First-principles data

[r²SCAN ΔSCF on r²SCAN+rVV10 geometries] bare Ru(0001), surface Ru atom (bonded to H and 9 Ru, and to C of the adsorbate; level with the adsorbate-free surface's top heavy atom; one of 2 alike) beside reacted HfCp2Cl2 (split into C10H10ClHf (on Ru) and Cl (on Ru)), coverage 0.99 per nm² (remark: its lab check passed, but had no case like this; other products may be lower): Ru 3d5/2 BE (vs. EF, one-point calibration to experiment) = 279.75 eV, Ru 3d5/2 binding energy shift relative to the substrate peak = -0.25 eV, ΔBE_initial(Ru 3d5/2) vs. substrate peak = -0.24 eV, final-state relaxation term in BE(Ru 3d5/2) − BE(substrate Ru 3d5/2) = -0.01 eV